DFT results

DFT (r2SCAN) predicts that U3Ni3Sb4 (I-43d) has a net magnetic moment of 0.60 μB per atom. DFT (r2SCAN) predicts that Au14InGe (Amm2) has a plasma frequency of 5.56 eV, a rms Fermi velocity of 8.96 ×10⁵ m/s, a resistivity times mean free path of 15.1 ×10⁻¹⁶ Ω m², a lowest plasma frequency of 5.44 eV, a highest plasma frequency of 5.63 eV and a resistivity times mean free path along best axis of 14.4 ×10⁻¹⁶ Ω m². DFT (r2SCAN) gives Fe7Ga3 (C2/m) an elastic constant (C11) of 196 GPa, an elastic constant (C12) of 157 GPa, an elastic constant (C13) of 95.0 GPa, an elastic constant (C22) of 175 GPa, an elastic constant (C23) of 148 GPa and an elastic constant (C33) of 218 GPa. hybrid DFT (HSE06) predicts that Na2SrAsH (P4/mmm) has a theoretical band gap of 1.07 eV. DFT (r2SCAN) gives Au3SnP7 (P21/m) an elastic constant (C46) of -13.3 GPa. DFT (r2SCAN) predicts that Mg14ZrCu (P-6m2) has a formation energy of 0.04 eV per atom. r2SCAN+rVV10 gives Rb2US2Cl4 (C2/m) a nearest neighbours (U–S) of 2.35 Å, a nearest neighbours (U–Cl) of 2.60 Å and a nearest neighbours (Rb–Cl) of 3.52 Å. DFT (r2SCAN) predicts that Ag2CuAlF6 (C2/m) has an electrons per atom (filled shells, Ag 4d) of 9.9, a band centre from the valence band top (filled shells, Ag 4d) of -1.90 eV, an electrons per atom (filled shells, Cu 3d) of 9.6, a band centre from the valence band top (filled shells, Cu 3d) of -0.89 eV, an electrons per atom (filled shells, Al 3p) of 0.5 and a band centre from the valence band top (filled shells, Al 3p) of -5.74 eV.